{"compound": "Pb6Se4S", "space_group": "C2", "method": "r2SCAN meta-GGA", "average volume per atom [Å³ per atom]": 30.1}
{"compound": "Mo2SiGe", "space_group": "Pmmm", "method": "DFT (PBEsol)", "average DOS within approximately ±0.2 eV of the Fermi level [states/eV per atom]": 0.805, "mean magnitude of the group velocity on the Fermi surface [10⁵ m/s]": 5.289, "shear modulus (VRH average) [GPa]": 66.04, "Young's modulus (Voigt–Reuss–Hill average) [GPa]": 178.6, "direction-averaged Drude plasma frequency [eV]": 7.523, "orientationally averaged ρλ figure of merit [10⁻¹⁶ Ω m²]": 5.710}
{"compound": "GaAl3Si2O10", "space_group": "Pnn2", "method": "DFT (PBEsol)", "average volume per atom [Å³ per atom]": 11.0}
{"compound": "In4Ga3Sb2As5", "space_group": "R3m", "method": "DFT (PBEsol)", "heat of formation [eV/atom]": -0.18}